| Crystal | Space group | System | Theory | Lowest Γ-point phonon frequency excluding acoustic modes (imaginary reported as negative) [cm-1] |
|---|---|---|---|---|
| Ti3Au | P4/mmm | +2% isotropic strain within the (001) plane | GGA-PBEsol | 106.5 |